Calculated properties

At the PET-MAD-S 1.6 (machine-learned potential) level, Sr2IrPtGa4 [Amm2] shows a bulk modulus B of 60 GPa. According to DFT (PBEsol), Ti3Ru4Ni2Al3 [P-3m1] has an a of 4.221 Å, a unit-cell parameter c of 10.33 Å, a D_calc of 7.777 g cm⁻³ and an average distance from each atom to its closest neighbor of 2.549 Å. According to DFT (r2SCAN), WMo3Se8 [P-6m2] has a hole effective mass (harmonic mean over directions) of 1.006 mₑ. According to DFT (PBEsol), Cs2InBiI6 [R3] has an atomic volume of 47 Å³/atom. According to SevenNet-l3i5 (machine-learned potential), Al₂NiRu₄Ta [R-3m, #166] has a frequency of the lowest Γ-point optical mode (negative values denote imaginary frequencies) of 81.86 cm⁻¹. According to HSE12s, EuMg5 [F-43m] has a net spin moment of 1.2 μB/atom. At the LAK level, BaSrScSbO6 [R3] shows a ΔHf of -3.0 eV atom⁻¹. At the r2SCAN-L level, Pd5Si3 [Cmmm] shows a DOS within ~0.2 eV of EF of 0.395 states/eV per atom. According to WC, Sn₃HgPb₂S₆ [C2/m, #12] has an atomic volume of 24 Å³/atom. According to vdW-DF2, ordered Cd₀.₈Zn₀.₂Se₀.₂Te₀.₈ [I-4m2, #119] (remark: doubtful: the gap is so narrow that the bands may be crossed or inverted) has a calculated band gap Eg of 0.0 eV. According to GW (G0W0 from HSE06), HgAuCsTe₂ [Cmme, #67] has a calculated band gap Eg of 1.8 eV. At the PBE+U level, Fe₂Sr₃Ge₄O₁₄ [C2, #5] shows an atomic volume of 14 Å³/atom. At the DFT (PBEsol) level, Zn₃FeLu₄ [P4/mmm, #123] shows a D_calc of 10.30 g cm⁻³, an average distance from each atom to its closest neighbor of 2.895 Å, an a of 3.325 Å, a unit-cell parameter c of 13.88 Å and an avg. 1NN shell distance (Lu site) of 3.058 Å. At the TASK level, TiLi₄S₄ [I-42m, #121] shows a hole effective mass (harmonic mean over directions) of 1.826 mₑ. According to hybrid DFT (HSE06), AuAg₁₂Sb₃ [Fmm2, #42] (remark: doubtful: the average over energy may be far from the value at the Fermi level itself, and can even change the other way) has a DOS within ~0.4 eV of EF of 0.206 states/eV per atom. At the DFT (PBEsol) level, LaCuO3 [R-3c] (-2% uniaxial strain along [0001]) shows a calculated band gap Eg of 0.0 eV. According to DFT (r2SCAN), BiNaKRb [P6₃mc, #186] has a ΔHf of -0.5 eV atom⁻¹. At the DFT (PBEsol) level, SnCo₈ [I4/mmm, #139] (FM) shows an atomic volume of 11 Å³/atom. At the M06-SX level, beryllium telluride [P-3m1, #164] shows a calculated band gap Eg of 2.7 eV. In experiments on BeTe (zinc blende, F-43m), the band gap is 2.8 eV (300 K, indirect, optical reflection). According to GLLB-SC, carbon ditelluride [Pbcn, #60] (remark: doubtful) has an electron effective mass m* of 0.78 mₑ. According to hybrid DFT (HSE06), CsTaAs2O8 [C2/m] (+1% biaxial strain in the (010) plane) has an atomic volume of 19 Å³/atom. According to r2SCAN+SOC, Mo5Ge3 [I4/mcm] has a DOS within ~0.4 eV of EF of 0.634 states/eV per atom. According to DFT-LDA, HfS₂Br₂ [C2/m, #12] ((001) biaxial strain, ε = +4.5%) has a calculated band gap Eg of 1.4 eV. At the rev-vdW-DF2 level, CoPd2PtTe6 [R-3] shows a DOS within ~0.2 eV of EF of 0.499 states/eV per atom.